Q: What does MACE-MPA-0 (machine-learned potential) give for Sc2SeO (space group R-3m)?
A: The modulus of rigidity (Hill average) is 53.79 GPa, the Young's modulus (Voigt–Reuss–Hill average) is 134.8 GPa, the C$_{11}$ is 165.1 GPa, the C$_{12}$ is 67.29 GPa, the C$_{13}$ is 58.05 GPa and the C$_{33}$ is 129.9 GPa.

Task: estimate the PBEsol result for tetragonal WZnAl$_{2}$ (space group I-4m2) (biaxially strained by -1% in the (001) plane) (remark: without LO-TO splitting).
Answer: ω$_{max}$(Γ) 377 cm⁻¹

Q: What does PBEsol give for orthorhombic HfZr$_{4}$ (space group Immm)?
A: The bulk elastic modulus is 102 GPa.

Task: estimate the MACE-MPA-0 (machine-learned potential) result for Au2InAlS2Se2 (space group P1).
Answer: heat of formation -0.45 eV/atom